amorphous InGaZnO4 with a low mass density of 5.24 g cm⁻³, Ga atom (with a share of the trapped electrons; neighbours O at 1.86, 1.89 and 1.97 Å; nearest metal Zn at 2.49 Å; 1.37 Å from the defect) at an O vacancy (charge 0; the missing O was bonded to 1 In, 1 Ga and 1 Zn; nearest metals Ga at 1.4 Å, Zn at 1.8 Å, In at 2.2 Å, Zn at 3.0 Å and In at 3.5 Å) by LAK on r2SCAN geometries (remark: such values missed their lab check; a learned potential made the glass) → nuclear quadrupole coupling constant C_Q of ⁷¹Ga -21.1 MHz, asymmetry parameter of the nuclear quadrupole interaction 0.61